Simulation summary

formula  symmetry  system  method  result  experiment
orthorhombic TiGeO$_{4}$  Cmmm  temperature: 300  r²SCAN+rVV10  c-axis lattice thermal conductivity at 300 K from the Boltzmann transport equation with r2SCAN 31.36 W m-1 K-1  -
orthorhombic cesium bismuth antimonide (Cs$_{2}$BiSb)  P2$_{1}$2$_{1}$2$_{1}$  temperature: 300  r²SCAN+rVV10  c-axis lattice thermal conductivity at 300 K from the Boltzmann transport equation with r2SCAN 0.20 W m-1 K-1  -
rhombohedral thallium aluminum telluride (TlAl$_{3}$Te$_{5}$)  R32  temperature: 300  DFT-r2SCAN  c-axis lattice thermal conductivity at 300 K from the Boltzmann transport equation with r2SCAN 0.69 W m-1 K-1  -
orthorhombic potassium gold oxide (KAuO$_{2}$)  Pmmm  temperature: 300  DFT-r2SCAN  c-axis lattice thermal conductivity at 300 K from the Boltzmann transport equation with r2SCAN 29.37 W m-1 K-1  -
hexagonal potassium niobium oxide (KNbO$_{2}$)  P6$_{3}$/mmc  temperature: 300  DFT-r2SCAN  c-axis lattice thermal conductivity at 300 K from the Boltzmann transport equation with r2SCAN 10.08 W m-1 K-1  -
6H-GaN  -  temperature: 300  DFT-r2SCAN  c-axis lattice thermal conductivity at 300 K from the Boltzmann transport equation with r2SCAN 128.84 W m-1 K-1; lattice thermal conductivity enhancement on isotopic purification at 300 K (r2SCAN) 36.7 %  GaN (wurtzite, P63mc): thermal conductivity 225 W/(m K) (along c, low defect density, natural isotopes)
chalcopyrite SnBeN$_{2}$  -  temperature: 300  r²SCAN+rVV10  c-axis lattice thermal conductivity at 300 K from the Boltzmann transport equation with r2SCAN 26.51 W m-1 K-1  -
Ag2MgSnTe4  I-4  temperature: 300  DFT-r2SCAN  c-axis lattice thermal conductivity at 300 K from the Boltzmann transport equation with r2SCAN 1.23 W m-1 K-1  -
orthorhombic MgB$_{2}$C$_{2}$  Pnnm  temperature: 300  DFT-r2SCAN  c-axis lattice thermal conductivity at 300 K from the Boltzmann transport equation with r2SCAN 81.77 W m-1 K-1; lattice thermal conductivity enhancement on isotopic purification at 300 K (r2SCAN) 15.0 %  -
rhombohedral Be$_{4}$HgTeSe$_{3}$  R3m  temperature: 300  DFT-r2SCAN  c-axis lattice thermal conductivity at 300 K from the Boltzmann transport equation with r2SCAN 3.51 W m-1 K-1  -
trigonal Mg$_{6}$Si$_{4}$C$_{4}$O$_{7}$  P$\bar{3}$m1  temperature: 300, grain: 20  DFT-r2SCAN  c-axis lattice thermal conductivity at 300 K from the Boltzmann transport equation with r2SCAN 18.23 W m-1 K-1  -
orthorhombic SiTe$_{2}$  Fdd2  temperature: 300  DFT-r2SCAN  c-axis lattice thermal conductivity at 300 K from the Boltzmann transport equation with r2SCAN 0.20 W m-1 K-1  -
monoclinic BeSiPON$_{3}$  P2$_{1}$/m  temperature: 300, grain: 20  DFT-r2SCAN  c-axis lattice thermal conductivity at 300 K from the Boltzmann transport equation with r2SCAN 71.94 W m-1 K-1  -
ZrSnO4  Pmmm  temperature: 300  DFT-r2SCAN  c-axis lattice thermal conductivity at 300 K from the Boltzmann transport equation with r2SCAN 30.21 W m-1 K-1  -
tetragonal Be$_{2}$LiBO$_{4}$  I$\bar{4}$  temperature: 300  DFT-r2SCAN  c-axis lattice thermal conductivity at 300 K from the Boltzmann transport equation with r2SCAN 87.69 W m-1 K-1  -
tetragonal copper magnesium niobium telluride (Cu$_{4}$MgNb$_{2}$Te$_{8}$)  I$\bar{4}$m2  temperature: 300  DFT-r2SCAN  c-axis lattice thermal conductivity at 300 K from the Boltzmann transport equation with r2SCAN 1.39 W m-1 K-1  -
monoclinic Zn$_{2}$Sb$_{3}$As  P2$_{1}$/c  temperature: 300  DFT-r2SCAN  c-axis lattice thermal conductivity at 300 K from the Boltzmann transport equation with r2SCAN 7.39 W m-1 K-1  -
K2LiAsO4  P212121  temperature: 300  DFT-r2SCAN  c-axis lattice thermal conductivity at 300 K from the Boltzmann transport equation with r2SCAN 0.65 W m-1 K-1  -
orthorhombic indium selenide (In$_{4}$Se$_{3}$)  Pnnm  temperature: 300  r²SCAN+rVV10  c-axis lattice thermal conductivity at 300 K from the Boltzmann transport equation with r2SCAN 1.23 W m-1 K-1  thermal conductivity 1 W/(m K) (polycrystal, 298 K, spark plasma sintered, micron-sized grains)
Ru3IrHgSb9Te3  R3  temperature: 300  DFT-r2SCAN  c-axis lattice thermal conductivity at 300 K from the Boltzmann transport equation with r2SCAN 5.70 W m-1 K-1  -
tetragonal ZnSi$_{7}$P$_{2}$  I$\bar{4}$m2  temperature: 300, grain: 20  DFT-r2SCAN  c-axis lattice thermal conductivity at 300 K from the Boltzmann transport equation with r2SCAN 21.90 W m-1 K-1  -
tetragonal BeSiP$_{2}$  P$\bar{4}$m2  temperature: 300  DFT-r2SCAN  c-axis lattice thermal conductivity at 300 K from the Boltzmann transport equation with r2SCAN 115.27 W m-1 K-1  -
trigonal gallium aluminum oxide (Ga$_{2}$Al$_{4}$O$_{9}$)  P$\bar{3}$c1  temperature: 300  DFT-r2SCAN  c-axis lattice thermal conductivity at 300 K from the Boltzmann transport equation with r2SCAN 17.78 W m-1 K-1  -
tetragonal BeLi$_{2}$SiO$_{4}$  I$\bar{4}$  temperature: 300  DFT-r2SCAN  c-axis lattice thermal conductivity at 300 K from the Boltzmann transport equation with r2SCAN 32.92 W m-1 K-1  -